Relaxed structures from a DFT study of Mn on Al's site at the As core of the perfect 60° dislocation in AlAs (F-43m)

They can include metastable forms and reference structures, such as a clean host or a free molecule. Learned potentials proposed many of the starting structures, and made any amorphous part.

The defect in the dipole's cell (Al287As288Mn, charge +3, net moment 4.2 μB), relaxed in r2SCAN:
576
Lattice="18.933 -19.7561 -0.9002 22.6942 19.7561 0.4501 0 0 16.0645" pbc="T T T"
As 24.809 -0.428 -0.239
As 23.011 -3.695 0.01
Al 18.328 -2.861 0.004
Al 25.326 -2.86 0.01
Al 23.187 -6.16 0.139
As 16.08 -3.734 0.1
As 20.685 -16.874 0.187
Al 23.059 -16.044 0.171
As 23.211 -13.571 0.224
Al 25.563 -12.756 0.25
As 25.618 -10.265 0.23
Al 20.94 -9.447 0.219
As 20.876 -6.981 0.162
As 27.969 -6.904 0.2
Al 16.262 -6.189 0.225
As 30.356 -3.417 0.164
Al 16.14 -16.059 0.252
As 16.296 -13.604 0.314
Al 18.595 -12.745 0.256
As 18.634 -10.283 0.263
Al 27.959 -9.42 0.274
Al 30.309 -5.982 0.254
As 11.172 -0.736 0.333
Al 14.069 -9.509 0.368
As 14.008 -7.078 0.369
Al 11.64 -3.117 0.413
Al 32.902 -2.764 0.448
As 11.777 -10.31 0.483
Al 9.443 -6.398 0.587
As 40.531 -0.437 0.578
Al 35.98 0.425 0.632
As 7.129 -7.075 0.705
As 9.434 -4.004 0.702
As 33.588 -0.368 0.7
Al 5.175 -2.844 0.846
As 36.529 2.844 0.77
Al 32.189 3.935 0.943
Al 34.486 7.03 0.883
As 5.818 -0.431 1.024
Al 1.286 0.442 0.991
As 32.169 6.335 0.994
Al 8.227 0.422 1.084
As 8.875 2.813 1.144
As 29.927 3.102 1.062
Al 29.836 10.265 1.089
Al 27.577 7.069 1.169
As 27.536 9.493 1.188
Al 11.365 3.525 1.313
As 11.334 6.052 1.269
As 25.321 6.185 1.299
Al 13.668 6.966 1.328
As 13.675 9.478 1.261
As 20.682 9.456 1.33
Al 16.025 10.292 1.319
Al 22.989 10.292 1.291
As 16.095 12.776 1.314
As 23.049 12.753 1.315
Al 18.456 13.575 1.342
Al 25.353 13.607 1.263
As 25.549 16.065 1.339
Al 25.454 3.74 1.367
As 18.411 6.168 1.388
Al 20.722 6.994 1.368
As 18.675 16.04 1.397
Al 21.055 16.888 1.384
As 16.25 2.865 1.476
As 23.208 2.861 1.478
Al 18.564 3.706 1.487
As 14.43 -0.493 1.689
Al 16.681 0.423 1.708
Al 23.611 0.425 1.733
As 21.339 -0.429 1.763
As 28.256 -0.365 1.751
As 19.507 -3.702 2.032
Al 21.793 -2.868 1.992
Al 30.253 0.911 2.016
As 26.613 -3.645 2.061
Al 14.925 -2.909 2.095
Al 28.963 -2.76 2.107
As 17.231 -16.906 2.247
Al 19.56 -16.035 2.202
Al 22.055 -12.738 2.23
As 22.105 -10.268 2.228
Al 24.432 -9.442 2.226
As 17.418 -7.004 2.234
As 24.395 -6.965 2.162
Al 19.702 -6.162 2.163
Al 26.724 -6.125 2.185
As 19.728 -13.573 2.256
Al 15.197 -12.759 2.333
As 29.121 -10.306 2.298
Al 17.492 -9.46 2.275
As 31.482 -6.877 2.288
As 15.212 -10.321 2.359
Al 12.868 -6.319 2.399
Al 33.868 -6.132 2.418
As 12.761 -3.899 2.396
Al 10.626 -9.561 2.513
As 34.043 -3.652 2.461
Al 36.482 -2.869 2.509
As 10.599 -7.153 2.563
As 37.054 -0.446 2.625
Al 39.432 0.417 2.593
Al 6.04 -6.232 2.733
Al 8.428 -3.11 2.745
Al 32.665 0.684 2.746
As 6.125 -3.792 2.836
Al 35.523 3.769 2.793
As 33.231 3.052 2.923
As 35.598 6.194 2.867
As 2.329 -0.411 3.017
Al 4.701 0.451 3.024
Al 31.028 7.088 3.022
As 9.007 -0.734 3.092
As 5.251 2.879 3.095
Al 7.67 3.66 3.145
Al 28.774 3.892 3.098
As 30.992 9.497 3.075
As 7.785 6.143 3.171
As 28.736 6.301 3.159
Al 26.405 10.304 3.211
Al 10.155 6.93 3.255
Al 24.168 7.007 3.312
As 17.191 9.456 3.334
As 24.12 9.458 3.292
Al 12.508 10.35 3.251
Al 19.522 10.276 3.338
As 19.593 12.743 3.349
As 26.434 12.746 3.258
Al 21.921 13.581 3.33
As 12.658 2.761 3.362
As 26.602 2.901 3.377
Al 14.993 3.671 3.446
As 14.881 6.149 3.356
As 21.883 6.162 3.379
Al 17.215 6.982 3.384
As 22.136 16.042 3.392
Al 24.47 16.916 3.355
As 19.756 2.866 3.518
Al 22.042 3.707 3.474
Al 13.149 0.325 3.594
Al 20.14 0.423 3.74
Al 27.037 0.49 3.714
As 17.857 -0.427 3.766
As 24.808 -0.43 3.779
As 23.01 -3.698 4.029
Al 18.332 -2.862 4.023
Al 25.324 -2.862 4.028
As 16.085 -3.733 4.12
As 20.669 -16.871 4.209
Al 23.033 -16.024 4.201
As 23.202 -13.559 4.243
As 25.616 -10.263 4.245
Al 20.938 -9.451 4.235
As 20.874 -6.985 4.18
As 27.969 -6.908 4.214
Al 16.267 -6.19 4.245
Al 23.185 -6.163 4.156
As 30.358 -3.419 4.179
Al 16.144 -16.06 4.268
As 16.294 -13.603 4.334
Al 25.555 -12.751 4.267
Al 18.596 -12.748 4.272
As 18.631 -10.285 4.281
Al 27.959 -9.425 4.287
Al 30.309 -5.985 4.269
Al 14.079 -9.534 4.382
As 14.025 -7.109 4.379
Al 11.617 -3.074 4.39
As 11.109 -0.694 4.365
As 11.79 -10.345 4.487
Al 32.905 -2.764 4.463
Al 9.447 -6.425 4.593
As 40.497 -0.439 4.603
Al 35.991 0.426 4.645
As 7.128 -7.088 4.715
As 9.44 -4.032 4.697
As 33.597 -0.368 4.713
As 36.531 2.848 4.787
Al 5.136 -2.854 4.856
Al 34.492 7.003 4.894
Al 8.117 0.369 5.038
Al 1.232 0.45 5.029
Al 32.189 3.927 4.957
As 32.169 6.325 5.008
As 5.716 -0.432 5.064
As 29.927 3.095 5.076
Al 29.835 10.253 5.102
As 8.836 2.763 5.165
Al 27.575 7.063 5.184
As 27.533 9.487 5.202
Al 11.33 3.488 5.316
As 11.322 6.024 5.287
As 25.318 6.18 5.315
Al 13.658 6.95 5.342
As 20.673 9.448 5.346
As 13.669 9.465 5.277
Al 16.018 10.283 5.336
Al 22.98 10.286 5.307
As 23.037 12.746 5.331
As 16.088 12.769 5.332
Al 25.339 13.598 5.279
Al 25.452 3.736 5.383
As 18.4 6.156 5.404
Al 20.713 6.985 5.383
Al 18.449 13.569 5.361
As 18.662 16.035 5.417
As 25.519 16.057 5.355
Al 21.037 16.884 5.41
As 16.23 2.851 5.493
As 23.206 2.857 5.493
Al 18.55 3.693 5.503
As 14.336 -0.504 5.736
Al 16.622 0.405 5.733
Al 23.609 0.422 5.75
As 21.337 -0.433 5.781
As 28.257 -0.369 5.766
Al 21.789 -2.872 6.012
Al 30.258 0.903 6.022
As 19.501 -3.704 6.056
As 26.614 -3.648 6.075
Al 14.927 -2.908 6.114
Al 28.964 -2.763 6.121
Al 19.556 -16.033 6.229
As 22.104 -10.267 6.247
Al 24.432 -9.444 6.244
As 24.395 -6.966 6.178
Al 19.699 -6.164 6.183
Al 26.725 -6.127 6.2
As 17.228 -16.906 6.268
As 19.727 -13.573 6.276
Al 22.053 -12.736 6.256
As 29.119 -10.309 6.313
Al 17.488 -9.46 6.295
As 17.412 -7.003 6.258
As 31.481 -6.88 6.303
As 12.774 -3.935 6.338
Al 15.195 -12.755 6.356
As 15.206 -10.314 6.392
Al 12.874 -6.356 6.394
Al 33.865 -6.134 6.435
Al 10.634 -9.614 6.513
As 10.616 -7.218 6.544
As 34.039 -3.653 6.479
Al 36.477 -2.869 6.531
As 37.048 -0.445 6.648
Al 39.422 0.418 6.626
Al 6.027 -6.263 6.741
Al 8.381 -3.192 6.715
As 6.081 -3.824 6.837
Al 32.669 0.683 6.758
Al 35.523 3.771 6.813
As 33.231 3.052 6.941
As 35.595 6.198 6.894
As 2.286 -0.408 7.046
Al 31.025 7.074 7.036
As 8.809 -0.778 7.088
Al 4.637 0.471 7.053
As 5.228 2.887 7.117
Al 28.772 3.883 7.114
As 30.99 9.48 7.088
Al 7.645 3.663 7.153
As 7.777 6.143 7.184
As 28.732 6.291 7.173
Al 26.397 10.292 7.224
Al 10.148 6.927 7.267
Al 24.164 7 7.327
As 24.112 9.451 7.306
Al 12.506 10.347 7.266
As 26.42 12.732 7.271
Al 21.918 13.578 7.35
As 12.623 2.76 7.399
As 26.6 2.897 7.393
As 14.871 6.139 7.374
As 21.879 6.156 7.394
Al 17.21 6.975 7.4
As 17.187 9.45 7.351
Al 19.519 10.272 7.355
As 19.59 12.739 7.367
As 22.13 16.04 7.414
Al 24.462 16.914 7.381
As 19.754 2.861 7.531
Al 14.986 3.661 7.467
Al 22.04 3.702 7.488
Al 13.156 0.365 7.708
Al 27.039 0.488 7.729
As 17.84 -0.43 7.777
As 24.809 -0.433 7.793
Al 20.129 0.418 7.752
As 23.012 -3.7 8.045
Al 18.317 -2.864 8.045
Al 25.326 -2.864 8.043
As 16.063 -3.73 8.149
As 20.67 -16.87 8.235
Al 23.038 -16.03 8.244
As 20.875 -6.985 8.197
As 27.969 -6.907 8.229
Al 23.187 -6.164 8.173
As 30.357 -3.419 8.195
As 11 -0.897 8.164
Al 16.141 -16.06 8.287
As 23.203 -13.562 8.267
Al 25.557 -12.755 8.29
Al 18.595 -12.747 8.291
As 18.632 -10.285 8.298
As 25.617 -10.265 8.262
Al 20.938 -9.45 8.253
Al 27.958 -9.423 8.301
Al 16.253 -6.187 8.266
Al 30.309 -5.984 8.284
As 16.294 -13.605 8.352
Al 14.065 -9.508 8.412
As 13.997 -7.072 8.423
Al 11.616 -3.284 8.351
As 11.777 -10.323 8.528
Al 32.902 -2.764 8.48
Al 9.446 -6.567 8.572
As 9.435 -4.201 8.596
As 40.498 -0.437 8.633
As 7.11 -7.127 8.721
As 33.591 -0.368 8.731
Al 35.983 0.426 8.666
As 36.528 2.847 8.806
Al 5.146 -2.864 8.87
Al 34.488 7.02 8.922
Al 32.189 3.93 8.975
As 32.169 6.33 9.028
As 5.664 -0.422 9.08
Al 7.988 0.446 9.06
Al 1.237 0.452 9.076
As 29.927 3.1 9.095
Al 29.822 10.222 9.116
As 8.812 2.793 9.184
Al 27.57 7.05 9.2
As 27.521 9.47 9.216
As 11.316 6.043 9.307
As 25.313 6.174 9.33
As 13.669 9.469 9.293
Al 22.984 10.287 9.323
As 23.042 12.748 9.348
As 16.09 12.771 9.348
Al 25.345 13.599 9.296
Al 11.333 3.519 9.363
Al 25.45 3.731 9.398
As 18.405 6.159 9.419
Al 13.661 6.956 9.363
Al 20.717 6.987 9.399
As 20.677 9.45 9.362
Al 16.02 10.286 9.352
Al 18.45 13.571 9.379
As 18.664 16.037 9.437
As 25.527 16.059 9.377
Al 21.039 16.885 9.435
As 16.238 2.858 9.508
As 23.205 2.854 9.509
Al 18.559 3.697 9.517
Al 16.624 0.413 9.746
As 14.328 -0.488 9.776
As 21.338 -0.435 9.788
As 28.258 -0.367 9.782
Al 23.61 0.42 9.762
Al 21.789 -2.873 10.025
Al 30.256 0.907 10.042
As 19.501 -3.706 10.067
As 26.615 -3.647 10.092
Al 14.887 -2.908 10.135
Al 28.964 -2.761 10.138
As 24.397 -6.966 10.194
Al 19.699 -6.165 10.197
Al 26.726 -6.126 10.216
As 17.226 -16.905 10.287
Al 19.554 -16.031 10.251
As 19.727 -13.57 10.293
Al 22.054 -12.733 10.275
As 22.105 -10.265 10.263
As 29.121 -10.295 10.329
Al 17.489 -9.46 10.31
Al 24.434 -9.443 10.261
As 17.413 -7.004 10.27
As 31.482 -6.873 10.319
As 9.649 -0.942 10.295
Al 15.194 -12.754 10.371
As 15.207 -10.314 10.403
Al 12.84 -6.29 10.443
As 12.697 -3.848 10.439
Al 33.868 -6.13 10.451
As 34.039 -3.65 10.496
Al 36.477 -2.868 10.549
Al 10.625 -9.567 10.561
As 10.585 -7.158 10.612
Al 8.55 -3.22 10.602
Al 39.418 0.42 10.648
Al 6.063 -6.223 10.745
As 37.044 -0.444 10.667
As 6.203 -3.773 10.817
Al 32.666 0.685 10.777
Al 35.521 3.773 10.831
As 35.595 6.199 10.913
As 33.229 3.054 10.959
As 2.328 -0.407 11.079
Al 4.711 0.441 11.143
As 5.254 2.877 11.15
Al 28.774 3.89 11.132
Al 31.028 7.085 11.057
As 30.99 9.494 11.11
Al 7.68 3.661 11.225
As 7.785 6.148 11.207
As 28.735 6.299 11.191
Al 26.412 10.308 11.24
Al 10.152 6.946 11.294
Al 24.171 7.009 11.343
As 24.125 9.461 11.323
Al 12.509 10.356 11.282
As 26.452 12.753 11.281
As 12.659 2.806 11.415
As 26.602 2.9 11.409
As 14.887 6.161 11.391
As 21.885 6.163 11.41
Al 17.223 6.988 11.416
As 17.196 9.462 11.367
Al 19.527 10.279 11.371
As 19.598 12.746 11.383
Al 21.927 13.583 11.367
As 22.145 16.044 11.433
Al 24.48 16.919 11.407
As 19.759 2.867 11.547
Al 15.008 3.686 11.482
Al 22.045 3.708 11.504
Al 13.132 0.393 11.739
Al 27.04 0.491 11.745
As 17.858 -0.427 11.779
As 24.81 -0.431 11.807
Al 20.142 0.423 11.76
As 16.063 -3.731 12.149
As 23.012 -3.698 12.059
Al 18.317 -2.863 12.052
Al 25.326 -2.862 12.059
As 20.674 -16.869 12.25
As 20.876 -6.984 12.211
As 27.97 -6.903 12.246
Al 23.188 -6.163 12.188
As 30.356 -3.417 12.211
Al 16.139 -16.057 12.304
Al 23.044 -16.025 12.251
As 23.207 -13.558 12.282
Al 18.595 -12.745 12.307
Al 25.562 -12.749 12.308
As 18.633 -10.284 12.313
As 25.619 -10.26 12.279
Al 20.94 -9.448 12.269
Al 27.96 -9.418 12.32
Al 16.256 -6.188 12.277
Al 30.31 -5.981 12.301
As 10.953 -0.645 12.298
As 16.294 -13.602 12.367
Al 14.068 -9.51 12.42
As 14.003 -7.077 12.423
As 11.78 -10.32 12.547
Al 11.574 -3.052 12.481
Al 32.901 -2.763 12.497
Al 9.431 -6.373 12.628
As 40.505 -0.435 12.648
As 7.125 -7.068 12.747
As 9.387 -3.958 12.723
As 33.588 -0.367 12.749
Al 35.98 0.428 12.683
As 36.527 2.848 12.823
Al 5.224 -2.834 12.859
Al 34.487 7.022 12.939
As 6.006 -0.484 13.002
Mn 8.576 0.316 12.964
Al 32.188 3.933 12.993
As 32.169 6.332 13.046
Al 1.248 0.448 13.089
As 29.926 3.102 13.112
Al 29.837 10.27 13.134
As 8.948 2.811 13.195
Al 27.578 7.071 13.216
As 27.538 9.496 13.234
As 11.353 6.098 13.323
As 25.322 6.186 13.347
As 13.682 9.494 13.31
Al 22.992 10.294 13.339
Al 25.366 13.607 13.306
Al 11.355 3.59 13.367
Al 25.455 3.741 13.415
As 18.411 6.169 13.435
Al 13.683 6.989 13.38
Al 20.723 6.995 13.415
As 20.684 9.457 13.378
Al 16.031 10.3 13.368
As 16.097 12.782 13.364
As 23.059 12.754 13.361
Al 18.457 13.577 13.395
As 25.592 16.061 13.372
Al 21.046 16.888 13.449
As 16.25 2.869 13.524
As 23.21 2.861 13.525
Al 18.566 3.707 13.535
As 18.67 16.041 13.452
As 14.397 -0.484 13.749
As 21.344 -0.43 13.802
As 28.256 -0.365 13.799
Al 16.665 0.425 13.753
Al 23.614 0.426 13.777
Al 21.79 -2.869 14.038
As 19.502 -3.703 14.078
As 26.615 -3.645 14.108
Al 14.913 -2.904 14.147
Al 30.253 0.91 14.062
As 24.397 -6.964 14.211
Al 19.7 -6.162 14.211
Al 26.726 -6.124 14.234
Al 28.964 -2.76 14.155
As 17.227 -16.904 14.3
Al 19.556 -16.029 14.26
As 19.729 -13.569 14.308
Al 22.055 -12.732 14.288
As 22.106 -10.264 14.279
As 29.123 -10.29 14.348
Al 17.491 -9.46 14.324
Al 24.435 -9.441 14.277
As 17.415 -7.004 14.282
As 31.483 -6.87 14.337
Al 15.194 -12.752 14.385
As 15.208 -10.312 14.414
Al 12.855 -6.302 14.442
As 12.738 -3.873 14.431
Al 33.869 -6.128 14.467
As 34.04 -3.649 14.512
Al 10.62 -9.54 14.562
As 10.584 -7.126 14.61
Al 36.477 -2.867 14.562
As 37.045 -0.444 14.681
Al 39.419 0.42 14.659
Al 6.048 -6.222 14.782
Al 8.432 -3.076 14.804
Al 32.664 0.686 14.794
Al 35.521 3.774 14.847
As 6.137 -3.781 14.877
As 35.596 6.2 14.927
As 2.414 -0.412 15.047
Al 4.842 0.412 15.004
As 33.229 3.054 14.975
As 5.288 2.864 15.128
Al 28.774 3.895 15.148
Al 31.028 7.096 15.071
As 30.99 9.507 15.124
As 9.12 -0.708 15.167
Al 7.709 3.658 15.162
As 7.795 6.147 15.218
As 28.737 6.305 15.207
Al 10.158 6.951 15.307
As 24.125 9.462 15.34
Al 26.41 10.309 15.259
Al 12.511 10.36 15.301
As 26.442 12.751 15.306
As 12.667 2.79 15.411
As 26.603 2.904 15.426
As 14.891 6.162 15.406
As 21.887 6.166 15.427
Al 17.225 6.991 15.433
Al 24.172 7.011 15.36
As 17.199 9.465 15.383
Al 19.53 10.282 15.387
As 19.605 12.75 15.397
Al 21.936 13.587 15.377
As 22.17 16.048 15.436
Al 24.516 16.922 15.391
Al 15.006 3.685 15.498
Al 22.047 3.711 15.521
As 19.763 2.87 15.564
Al 13.203 0.375 15.699
As 17.875 -0.424 15.796
Al 20.153 0.426 15.778
Al 27.038 0.493 15.762
